At the r2SCAN level, an O atom (bonded to 3 In and 1 Ga; 3.59 Å from the defect) at interstitial H (charge +1; as a hydroxyl; nearest metals Zn at 2.4 Å, In at 2.7 Å, Zn at 2.9 Å, Ga at 3.0 Å and Zn at 3.0 Å) in amorphous InGaZnO4 generated with a cooling rate of 3 K/ps (remark: such values missed their lab check; a learned potential made the glass; includes a lasting rearrangement of the glass) shows a quadrupole coupling C_Q of ¹⁷O of -2.05 MHz and a field-gradient asymmetry η of 0.37.